Calculated properties

Cr3Ga2 [P4/mbm] by MACE-MPA-0 (machine-learned potential) (remark: not the ground state) → lowest optical phonon at the zone centre (negative if imaginary) -83.23 cm⁻¹
AlCo3Ge2Ti2W [Pm] by DFT (PBEsol) → volume 13.3 Å³/atom